Computed values

DFT-r2SCAN run on palladium at the Σ5 (001) twist grain boundary in face-centered cubic rhodium, 1 solute atom per 0.72 nm² (remark: this method missed its lab check) finished: min E_seg vs. substitutional solute in bulk Rh (E_seg < 0: segregation favored) = -0.38 eV